First-principles data

## monoclinic LiNaS3Sn [No. 9]
r²SCAN results
volume: 24.0 Å³/atom

## cubic H6Sr2Zn [No. 225]
r²SCANh results
computed band gap: 2.44 eV

## cubic Ac2AlSn [No. 225]
r²SCAN results
net moment: 0.00 μB/atom

## cubic Ba2O6TiU [No. 225]
r²SCAN results
volume: 14.8 Å³/atom